{"compound": "Fe5WV4", "space_group": "P4/mmm", "method": "r2SCAN", "resistivity times mean free path along worst axis [×10⁻¹⁶ Ω m²]": 16.9, "spin polarisation of current [%]": 22}